Computed values

With DFT-HSE06, we obtain for Fr2NiF5 [No. 123] a largest magnitude of the magnetisation integrated over one Ni-centred atomic sphere of 0.86 Bohr magnetons.

Calculations on Rb3CoO3 [No. 176] with DFT-HSE06 yield a largest magnitude of the magnetisation integrated over one Co-centred atomic sphere of 2.72 Bohr magnetons and a largest magnitude of the magnetisation integrated over one O-centred atomic sphere of 0.32 Bohr magnetons.

With DFT-HSE06, we obtain for CrNbMoO6 [C2/c] a largest magnitude of the magnetisation integrated over one Cr-centred atomic sphere of 2.46 Bohr magnetons and a largest magnitude of the magnetisation integrated over one Mo-centred atomic sphere of 1.14 Bohr magnetons.

Calculations on MgInVCl6 [C2] with DFT-HSE06 yield a largest magnitude of the magnetisation integrated over one V-centred atomic sphere of 1.76 Bohr magnetons.